Compound & System & Functional & Remark & Result \\
\hline
amorphous phase of InGaZnO$_4$ (3 K/ps quench) & In atom (neighbours O at 2.03, 2.11, 2.17 and 2.23 Å; H at 2.02 Å; nearest metal In at 3.14 Å; 2.02 Å from the defect) at an O vacancy holding one H (charge +1; as H on metal; the missing O was bonded to 3 In; nearest metals In at 2.1 Å, In at 2.1 Å, In at 2.2 Å, Zn at 2.9 Å and Ga at 3.4 Å) & HSE06 on r2SCAN geometries & such values missed their lab check, which had only other elements; a learned potential made the glass & C_Q(¹¹⁵In) 212 MHz; quadrupolar asymmetry parameter η$_Q$ 0.51 \\
a-In–Ga–Zn–O with cation ratio In:Ga:Zn = 4:2:3 & In atom (bonded to 5 O and 1 H; to 5 O without the defect; 2.16 Å from the defect) at an O vacancy holding one H (charge +1; as H on metal; the missing O was bonded to 3 In; nearest metals In at 2.0 Å, In at 2.5 Å, Zn at 2.8 Å, In at 2.9 Å and In at 3.3 Å) & HSE06 on r2SCAN geometries & such values missed their lab check, which had only other elements; a learned potential made the glass & C_Q(¹¹⁵In) -356 MHz \\
a-In–Ga–Zn–O with cation ratio In:Ga:Zn = 10:1:1 & In atom (bonded to 6 O at 2.13 to 2.29 Å), sample 2, generated by quenching, no defect introduced & LAK on r2SCAN geometries & such values missed their lab check, which had only other elements; a learned potential made the glass & C_Q(¹¹⁵In) 148 MHz \\
amorphous indium zinc oxide with an atomic In:Zn ratio of 2:1 & In atom (bonded to 6 O; 3.74 Å from the defect) at interstitial H (charge -1; as H on metal; nearest metals In at 1.9 Å, In at 2.1 Å, In at 3.6 Å, In at 3.7 Å and In at 3.8 Å) & LAK on r2SCAN geometries & such values missed their lab check, which had only other elements; a learned potential made the glass; usually not the lowest form at this charge; the sign means little, as η is near 1 & C_Q(¹¹⁵In) 215 MHz \\
a-In–Ga–Zn–O with cation ratio In:Ga:Zn = 1:3:2 & In atom (bonded to 6 O; 3.47 Å from the defect) at an O vacancy holding one H (charge +1; as H on metal; the missing O was bonded to 2 Ga and 1 Zn; nearest metals Ga at 1.7 Å, Zn at 1.9 Å, Ga at 2.1 Å, Ga at 2.9 Å and In at 3.5 Å) & LAK on r2SCAN geometries & such values missed their lab check, which had only other elements; a learned potential made the glass & C_Q(¹¹⁵In) 303 MHz \\
a-In–Ga–Zn–O with cation ratio In:Ga:Zn = 1:2:1 & In atom (bonded to 6 O; 3.25 Å from the defect) at interstitial H (charge -1; as a hydroxyl; nearest metals Ga at 2.4 Å, In at 2.5 Å, Ga at 3.0 Å, In at 3.3 Å and Ga at 3.3 Å) & LAK on r2SCAN geometries & such values missed their lab check, which had only other elements; a learned potential made the glass; metals trap two of the electrons, and in HSE06 such forms are almost never as stable as charge +1; includes a lasting rearrangement of the glass & C_Q(¹¹⁵In) -80 MHz \\
amorphous In-Ga-Zn oxide (In:Ga:Zn = 4:1:1) & In atom (bonded to 5 O; 2.48 Å from the defect) at an O vacancy (charge +2; the missing O was bonded to 3 In and 1 Zn; nearest metals In at 2.4 Å, In at 2.4 Å, In at 2.5 Å, Zn at 2.5 Å and Zn at 3.2 Å) & HSE06 on r2SCAN geometries & such values missed their lab check, which had only other elements; a learned potential made the glass & C_Q(¹¹⁵In) 476 MHz \\
a-In–Ga–Zn–O with cation ratio In:Ga:Zn = 2:1:1 & In atom (bonded to 5 O; 3.41 Å from the defect) at interstitial H (charge -1; as a hydroxyl; nearest metals Ga at 2.4 Å, Zn at 2.5 Å, In at 2.6 Å, Zn at 2.7 Å and Ga at 3.1 Å) & HSE06 on r2SCAN geometries & such values missed their lab check, which had only other elements; a learned potential made the glass; metals trap two of the electrons, and in HSE06 such forms are almost never as stable as charge +1; includes a lasting rearrangement of the glass & C_Q(¹¹⁵In) -183 MHz \\
a-In–Ga–Zn–O with cation ratio In:Ga:Zn = 3:1:2 & In atom (bonded to 5 O; 3.81 Å from the defect) at interstitial H (charge -1; as H on metal; nearest metals In at 1.7 Å, Ga at 1.9 Å, Zn at 2.9 Å, Ga at 3.0 Å and Ga at 3.2 Å) & HSE06 on r2SCAN geometries & such values missed their lab check, which had only other elements; a learned potential made the glass; usually not the lowest form at this charge & C_Q(¹¹⁵In) -142 MHz \\
amorphous indium gallium oxide with an atomic In:Ga ratio of 3:1 & In atom (with a share of the trapped electrons; neighbours O at 2.04, 2.10 and 2.13 Å; nearest metal Ga at 2.50 Å; 3.95 Å from the defect) at interstitial H (charge -1; as a hydroxyl; nearest metals Ga at 2.5 Å, Ga at 2.5 Å, In at 2.5 Å, In at 2.6 Å and In at 2.7 Å) & r2SCAN & such values missed their lab check, which had only other elements; a learned potential made the glass; metals trap two of the electrons, and in HSE06 such forms are almost never as stable as charge +1 & C_Q(¹¹⁵In) 356 MHz; quadrupolar asymmetry parameter η$_Q$ 0.70 \\
amorphous In$_2$O$_3$ & In atom (bonded to 6 O at 2.12 to 2.26 Å), sample 4, generated by quenching, no defect introduced & r2SCAN with semicore states & such values missed their lab check, which had only other elements; a learned potential made the glass & C_Q(¹¹⁵In) 173 MHz \\
amorphous In-Ga-Zn oxide (In:Ga:Zn = 2:2:1) & In atom (bonded to 6 O at 2.14 to 2.32 Å), defect-free, quenched sample 1 & HSE06 on r2SCAN geometries & such values missed their lab check, which had only other elements; a learned potential made the glass & C_Q(¹¹⁵In) 128 MHz \\